First-principles data

| Crystal | Space group | Functional | ΔE (vs. P3m1 phase) [meV atom⁻¹] |
|---|---|---|---|
| 3C-SiC | F-43m | SevenNet-l3i5+D3(BJ) (machine-learned potential) | -2.16 |